We ran DFT (LDA) on the (111) facet of rubidium rhenium iodide Rb2ReI6 (space group Fm-3m) (6.5 Å film) (remark: not the ground state) and found that its valence band maximum below the vacuum level is 5.52 eV.
We ran DFT-PBEsol on the (010) facet of ordered Sc0.2In0.8N (space group Cm) (5.3 Å film) and found that its valence band maximum below the vacuum level is 4.73 eV.